{"formula": "the gas-phase dissociation GeH2(C2H4)⁺ → GeH2⁺ (as loosely held pieces) + C2H4", "xc": "ωB97M-V//ωB97X-D3(BJ)", "remark": "not checked against measurements", "dissociation energy at 0 K [eV]": 1.61}